First-principles data

1. LaRhCuZn (R3m, No. 160), (11-20) slab, 8.5 Å film: r2SCAN+SOC (remark: doubtful: it includes the strain energy of another functional's geometry) γ$_{surf}$ 1.20 J/m²
2. LaPd2SbP (P4/nmm), (100) surface, 8.9 Å film: r²SCAN γ$_{surf}$ 0.95 J/m²
3. HfTi$_2$O (Cmmm, No. 65), (100) slab, 9.2 Å film: r²SCAN γ$_{surf}$ 2.01 J/m²
4. CmO2 (Fm-3m), (111) surface, 9.3 Å film: r²SCAN (remark: doubtful: it includes the strain energy of another functional's geometry) γ$_{surf}$ 0.82 J/m²